Crystal	Space group	System	Theory	Result
Pd2Cu3	C2/m	-	DFT-r2SCAN	ħω_p (r²SCAN) 5.88 eV; r2SCAN square-wire resistivity ρ (w = 8 nm, T = 300 K) 12.6 micro-ohm cm; phonon-limited resistivity at 77 K from the Ziman formula (r2SCAN) 0.44 micro-ohm cm; Drude relaxation time at 300 K (r2SCAN) 50.5 fs; temperature coefficient of the phonon-limited resistivity at 300 K in r2SCAN 0.361 % per K; resistivity anisotropy ρ_max/ρ_min (r2SCAN) 1.53
Sc3SnN	Pm-3m, #221	spin-orbit: if heavy	the bands' velocities (r2SCAN, with PBEsol's spin-orbit correction)	ħω_p (r²SCAN) 3.74 eV
ScB4	P4/mbm, #127	-	DFT-r2SCAN	ħω_p (r²SCAN) 3.31 eV; r2SCAN square-wire resistivity ρ (w = 8 nm, T = 300 K) 42.9 micro-ohm cm; Ziman resistivity ρe-ph at T = 77 K 3.97 micro-ohm cm; Drude relaxation time at 300 K (r2SCAN) 13.1 fs; temperature coefficient of the phonon-limited resistivity at 300 K in r2SCAN 0.415 % per K; resistivity anisotropy ρ_max/ρ_min (r2SCAN) 2.00
LaSnBi	Cmcm, #63	spin-orbit: if heavy	the bands' velocities (r2SCAN, with PBEsol's spin-orbit correction)	ħω_p (r²SCAN) 3.47 eV
LiAg6Au	P4/mmm	spin-orbit: if heavy	the bands' velocities (r2SCAN, with PBEsol's spin-orbit correction)	ħω_p (r²SCAN) 7.64 eV
LuYAsTe	R3m, #160	spin-orbit: if heavy	the bands' velocities (r2SCAN, with PBEsol's spin-orbit correction)	ħω_p (r²SCAN) 4.08 eV
SmPd5Ag4	P4/mmm, #123	-	DFT-r2SCAN	ħω_p (r²SCAN) 3.86 eV; r2SCAN square-wire resistivity ρ (w = 8 nm, T = 300 K) 26.3 micro-ohm cm; phonon-limited resistivity at 77 K from the Ziman formula (r2SCAN) 1.57 micro-ohm cm; Drude relaxation time at 300 K (r2SCAN) 38.8 fs; temperature coefficient of the phonon-limited resistivity at 300 K in r2SCAN 0.350 % per K; resistivity anisotropy ρ_max/ρ_min (r2SCAN) 1.82
Sc2PtZn	Fm-3m, #225	spin-orbit: if heavy	the bands' velocities (r2SCAN, with PBEsol's spin-orbit correction)	ħω_p (r²SCAN) 4.14 eV
Hf4B2BiS	P-6m2, #187	spin-orbit: if heavy	the bands' velocities (r2SCAN, with PBEsol's spin-orbit correction)	ħω_p (r²SCAN) 3.34 eV
Na3Au2	P42/mnm	-	DFT-r2SCAN	ħω_p (r²SCAN) 3.87 eV; phonon-limited resistivity at 77 K from the Ziman formula (r2SCAN) 4.05 micro-ohm cm; Drude relaxation time at 300 K (r2SCAN) 17.7 fs; temperature coefficient of the phonon-limited resistivity at 300 K in r2SCAN 0.342 % per K; resistivity anisotropy ρ_max/ρ_min (r2SCAN) 2.47; ρph(300 K) along the best-conducting direction (r2SCAN) 11.11 micro-ohm cm
Pd8Pt2Ga	C2/m, #12	-	DFT-r2SCAN	ħω_p (r²SCAN) 4.05 eV; r2SCAN square-wire resistivity ρ (w = 8 nm, T = 300 K) 36.7 micro-ohm cm; Ziman resistivity ρe-ph at T = 77 K 4.24 micro-ohm cm; Drude relaxation time at 300 K (r2SCAN) 12.8 fs; temperature coefficient of the phonon-limited resistivity at 300 K in r2SCAN 0.352 % per K; resistivity anisotropy ρ_max/ρ_min (r2SCAN) 1.35
Ir5Sn6Bi	I4mm, #107	-	DFT-r2SCAN	ħω_p (r²SCAN) 1.60 eV; r2SCAN square-wire resistivity ρ (w = 8 nm, T = 300 K) 166.2 micro-ohm cm; phonon-limited resistivity at 77 K from the Ziman formula (r2SCAN) 12.61 micro-ohm cm; Drude relaxation time at 300 K (r2SCAN) 29.1 fs; temperature coefficient of the phonon-limited resistivity at 300 K in r2SCAN 0.349 % per K; resistivity anisotropy ρ_max/ρ_min 1.54